DFT results

Calculations on ScInO3 [R3c] (on the lattice of ScBiO3) with mBJ yield an electron band mass of 0.49 m₀.
Calculations on Sn₂SSe [Amm2, #38] (fixed Pb₂SSe cell) with rev-vdW-DF2 yield an electron band mass of 0.14 m₀.
With AM05, we obtain for HfTi₃O₈ [Immm, #71] (remark: doubtful) an electron band mass of 0.97 m₀.
With r²SCAN+D3(BJ), we obtain for SiBr4 [P21/c] (+1.5% biaxial strain in the (100) plane) an electron band mass of 0.73 m₀.
With revTPSS, we obtain for LiHTaNbO₆ [R3, #146] (remark: doubtful) an electron band mass of 1.94 m₀.
Calculations on InAl3P2As2 [R3m] with PBE+D3 yield an electron band mass of 0.35 m₀.
Calculations on SnSi₃O₈ [C2, #5] (at 6 GPa) with GGA-PBEsol yield an electron band mass of 0.55 m₀.
With GFN1-xTB (tight binding), we obtain for B₄N₃P [Cm, #8] (biaxially strained by +0.75% in the (001) plane) an electron band mass of 2.15 m₀.
With MS2, we obtain for InAlSb2 [P3m1] an electron band mass of 0.11 m₀.
With DFT-LDA, we obtain for quartz-type gallium(III) phosphate an electron band mass of 0.55 m₀.
With r2SCAN meta-GGA, we obtain for Cd₅Se₂Te₃ [Cm, #8] an electron band mass of 0.09 m₀.
Calculations on lutetium orthotantalate (LuTaO₄) [Cmmm, #65] with GGA-PBE (remark: doubtful) yield an electron band mass of 0.91 m₀.